{"formula": "stannite-type SnHgCu₂Te₄", "case": "Sn-site Sb (SbSn), in the growth regime where the defect forms most readily", "xc": "r2SCAN+rVV10 with HSE06 band edges", "E_f(q = +1, E_F = E_VBM) [eV]": 0.45, "E_f(q = 0, E_F = E_VBM) [eV]": 0.75, "E_f(q = -1, E_F = E_VBM) [eV]": 1.38}
{"formula": "CaAl4O7", "sg": "C2/c", "case": "Mg on Al's site, site 8f at 0.12 0.44 0.74", "xc": "r2SCAN with HSE06 band edges", "remark": "further charges may be stable", "N_unpaired (q = 0)": 1, "N_unpaired (q = -1)": 0.00}
{"formula": "GaN", "case": "defect pair of Ga-site Ca and N-site C (CaGa–CN)", "xc": "hybrid DFT (HSE06)", "remark": "C_N–Ca_Ga(+4) may not be converged; shallow levels aren't counted", "maximum stable defect charge q [e]": 4}
{"formula": "YLiBr₄", "sg": "P2/m", "xc": "r2SCAN+rVV10", "exfoliation energy [meV/Å²]": 11.1, "energy of exfoliation [meV atom⁻¹]": 51, "exfoliation energy for a more favorable stacking order [meV/Å²]": 11.4, "monolayer ionization energy [eV]": 7.58}
{"formula": "(100)-oriented AlCu₇ surface", "sg": "Fm3̄m", "case": "4 Cu termination above Cu₃Al", "xc": "DFT (r2SCAN)", "E_vac − E_F [eV]": 4.5}
{"formula": "Y₂CaO₄", "sg": "Cmcm", "case": "O-site N (NO), site 4a: 0 0 0", "xc": "r2SCAN with HSE06 band edges", "(0/+) level relative to the valence band maximum [eV]": 0.93, "(0/+) level's depth below the conduction band minimum [eV]": 3.79, "(−/0) level relative to the valence band maximum [eV]": 2.05, "(−/0) level's depth below the conduction band minimum [eV]": 2.67}
{"formula": "SnBa₅Te₆", "sg": "C2/m", "case": "Ba-on-Sn antisite defect (BaSn), in the growth regime where the defect forms most readily", "xc": "r2SCAN+rVV10 with HSE06 band edges", "remark": "Its formation energy is below zero at every Fermi level, so either the crystal takes up this defect in bulk, or a competing phase that would limit it isn't listed", "E_f(q = 0, E_F = E_VBM) [eV]": -0.27}
{"formula": "(101̄1)-oriented hcp Zn surface", "sg": "P6₃/mmc", "case": "Zn termination above Zn", "xc": "DFT (r2SCAN)", "E_vac − E_F [eV]": 4.4, "measured": "Zn (P63/mmc): work function 4.33 eV (relatively uncertain value, photoemission)"}
{"formula": "Al4C2SeS", "sg": "I-4", "case": "Al vacancy, in the growth that favours it most", "xc": "r2SCAN with HSE06 band edges", "E_f(q = +3, E_F = E_VBM) [eV]": 2.35, "E_f(q = +2, E_F = E_VBM) [eV]": 2.71, "E_f(q = +1, E_F = E_VBM) [eV]": 3.61, "E_f(q = 0, E_F = E_VBM) [eV]": 5.07, "E_f(q = -1, E_F = E_VBM) [eV]": 5.83, "E_f(q = -2, E_F = E_VBM) [eV]": 8.41}
{"formula": "SnCd₂SiP₄", "sg": "I4̄", "case": "Si-site As (AsSi), in the growth regime where the defect forms most readily", "xc": "r2SCAN with HSE06 band edges", "E_f(q = +1, E_F = E_VBM) [eV]": 0.26, "E_f(q = 0, E_F = E_VBM) [eV]": 1.62, "E_f(q = -1, E_F = E_VBM) [eV]": 3.33}
{"formula": "ZrS₂", "sg": "P6₃mc", "case": "Zr-site Ta (TaZr), in the growth regime where the defect forms most readily", "xc": "r2SCAN+rVV10 with HSE06 band edges", "remark": "further charges may be stable", "formation energy with the Fermi level at midgap [eV]": 0.12}
{"formula": "Na3As-type Li₃P", "case": "Li-site vanadium, crystallographic site 4f, x/a = 1/3, y/b = 2/3, z/c = 0.58", "xc": "r2SCAN with HSE06 band edges", "N_unpaired (q = +2)": 2, "N_unpaired (q = +1)": 3, "N_unpaired (q = 0)": 4}